r²SCAN+rVV10 gives Ag₂CdSnSe₄ in Pc a V/N of 27.6 Å3/atom.

r2SCAN gives HfPtSi in Pnma a shear modulus of 111 GPa and a Young modulus of 281 GPa.

r2SCAN gives CoNi₄Be₂Bi in P4/nmm a V/N of 12.6 Å3/atom.

r2SCAN gives Cs₃SnF₅ in Ibam a V/N of 26.5 Å3/atom.

r2SCAN predicts that interstitial hydrogen in Ni₄GaSi₇ in I4̄2m has a H binding energy (one added atom) of -1.68 eV, a relaxation volume Ω_rel of an interstitial hydrogen atom of 4.1 Å³ and a Δμ_tot of the cell upon incorporation of a single H atom of 0.00 μ_B.

r²SCAN+rVV10 gives MoS₄ in I4/mcm a formation energy per atom of -0.25 eV/atom.

r2SCAN predicts that Pd₁₃Be₁₁Al₂ in Cmmm has a magnetic moment of 0.00 Bohr magnetons per atom.

the study of doping limits (r²SCAN+rVV10, against HSE06's band edges) predicts that Be₄PTe₂I in I4̄2m has a p-type Fermi-level pinning energy above the valence-band maximum of 0.55 eV, an n-type pinning energy below the CBM of 1.28 eV and a lower of the n-type and p-type doping limits of 0.55 eV.

r2SCAN predicts that Hf₂Si₂SbSe in P4/nmm has an area-weighted mean surface energy from the Wulff construction of 0.57 J/m², a Wulff area ratio A_{hkl}/A_total for the dominant form of 70 %, a flatness of the equilibrium crystal habit of 4.69, a particle elongation (Gibbs–Wulff construction) of 1, a Wadell sphericity of the Wulff polyhedron of 0.64 and an energy of formation for a particle 5 nanometres in size of -0.679 eV/atom.

r2SCAN gives a KTaP₂(0 0 1) slab in I4̄2d a surface energy σ of 0.80 J/m².

r2SCAN gives a GeSiB₆(1 0 0) slab in Imma a surface energy σ of 2.26 J/m².

r²SCAN+rVV10 gives LaAsS in P21/m a magnetic moment of 0.00 Bohr magnetons per atom.

r2SCAN predicts that wurtzstannite Cu₂ZnGeS₄ has a bulk elastic modulus of 82 GPa.

r²SCANh predicts that Ba₂₄N₇HF₂₄ in Cm (remark: the magnetic order is undecided) has a maximum local moment m_max of 0.05 μ_B and a magnetization of 0.02 T.

r²SCAN+D4 predicts that Y2Cu2O2(OH)SeS in R-3m has a formation energy per atom of -2.10 eV/atom.

HSE06 predicts that NaAlThO₄ in Pnma has a V/N of 14.5 Å3/atom.

vdW-DF-cx predicts that GeS₂ in P6₃mc has a volumetric mass density of 3.88 g/cc and an E_hull (compound itself excluded from the hull) of 61 meV atom⁻¹. Experiment gives GeS2 (phase not stated) a density of 2.94 g/cm³ (287 K).

HSE06 gives MgNiTi3SnO10 in P-1 a computed minimum vertical gap between the valence and conduction bands of 4.01 eV, a volumetric mass density of 4.88 g/cc and an E_hull (compound itself excluded from the hull) of 46 meV atom⁻¹.

r2SCAN gives BeAl₂O₄ in P3̄m1 a bulk elastic modulus of 226 GPa. Measurements on BeAl2O4 (olivine, Pnma) find a bulk modulus of 242 GPa (single crystal, 300 K, isothermal, K' fixed at 4, natural sample, high-pressure X-ray diffraction).

HSE06 gives MgAl₂O₄ in P4₁22 a computed band gap of 7.06 eV.

r2SCAN predicts that a Hf₂BBi₂(0001) slab in P3̄m1 has a surface energy σ of 0.06 J/m².

r2SCAN predicts that K2B3N4H in P21/c has a V/N of 13.3 Å3/atom.

r²SCAN+rVV10 gives MoB₄ in P6₃/mmc a shear modulus of 228 GPa and a Young modulus of 542 GPa.

r2SCAN predicts that LaAg₅ in P6/mmm has a magnetic moment of 0.00 Bohr magnetons per atom.

r²SCAN+D4 predicts that a Sc₂TaS₆(0001) slab in P3̄1m has a work function of 6.85 eV.

r2SCAN predicts that Mn₂Ir₃Ga in P4/mmm (remark: with spin-orbit coupling) has an E_hull (compound itself excluded from the hull) of 51 meV atom⁻¹.

r2SCAN gives Pb2O3 in R-3 (remark: with spin-orbit coupling) an E_hull (compound itself excluded from the hull) of 32 meV atom⁻¹.

r2SCAN predicts that Ga₄BN₅ in P4̄m2 has an electronic part of the relative permittivity at the r²SCAN level of 4.83.

r²SCAN, against HSE06's band edges gives interstitial hydrogen in InGa₂AlAs₄ in I4̄2m a depth of the donor charge transition level from the CBM of 0.49 eV, an acceptor level above the VBM of 0.84 eV, a deepest defect level measured from the nearest band edge of 0.49 eV and a H⁺ interstitial formation energy at the valence band edge of 1.28 eV.

r2SCAN gives a neutral hafnium vacancy in HfZn₁₆ in Cmcm a change in net magnetic moment per vacancy of 0.00 μ_B.

r2SCAN predicts that Sr4Cu(PO4)3 in I-42d has a V/N of 14.2 Å3/atom.

PBEsol gives a CrB-type MnB(1 0 1) slab a work function of 5.11 eV.